First-principles data

With r2SCAN+rVV10, we obtain for the reaction SiH3Cl(g) → SiH3* + Cl* (dissociative adsorption; SiH3 goes to the Ge atom and Cl to the Sn atom) at the two atoms of one dimer (bare Ge and bare Sn) on otherwise H-covered Ge(001)-2×1 (2.56 nm² cell) an interatomic distance of the newly created Si-Ge bond in the reaction product of 2.38 Å and an interatomic distance of the newly created Cl-Sn bond in the reaction product of 2.37 Å.